Simulation summary

[DFT-r2SCAN] P substituting for Si at the coincidence interface of Si-terminated NiSi2(111) with O-terminated α-quartz SiO2(0001), one solute atom per 0.88 nm², matched at 7:4 surface cells, rotated by 19.1°, SiO2 strained by 2.4% and 2.4% (remark: not checked against measurements; an idealized interface, with no sites tried inside the SiO2; the partner has distorted): solute segregation energy to the energetically preferred site from a substitutional site in bulk NiSi₂ (negative if bound) = -1.07 eV